Simulation summary

Formula; Symmetry; Theory; Result
Mg2GaO2(BO3); Pbam; r2SCAN meta-GGA; "electrons per atom (filled shells, O 2p) 5.2; band centre from the valence band top (filled shells, O 2p) -2.31 eV"
Pd6Ba2SiSb; R-3m, rhombohedral; r2SCAN meta-GGA; "electrons per atom (filled shells, Sb 5s) 1.5; band centre from the Fermi level (filled shells, Sb 5s) -10.49 eV; electrons per atom (filled shells, Sb 5p) 3.8; band centre from the Fermi level (filled shells, Sb 5p) -3.52 eV"
Mo2AsS2; P21/m; r2SCAN meta-GGA; "electrons per atom (filled shells, Mo 4d) 5.2; band centre from the Fermi level (filled shells, Mo 4d) -3.30 eV; electrons per atom (filled shells, As 4s) 1.6; band centre from the Fermi level (filled shells, As 4s) -11.26 eV; electrons per atom (filled shells, As 4p) 3.5; band centre from the Fermi level (filled shells, As 4p) -3.35 eV"
zirconium aluminum oxide Zr3Al2O; P4_132, cubic; r2SCAN meta-GGA; "electrons per atom (filled shells, Zr 4d) 3.0; band centre from the Fermi level (filled shells, Zr 4d) -1.89 eV; electrons per atom (filled shells, Al 3p) 2.3; band centre from the Fermi level (filled shells, Al 3p) -2.73 eV; electrons per atom (filled shells, O 2p) 4.8; band centre from the Fermi level (filled shells, O 2p) -6.58 eV"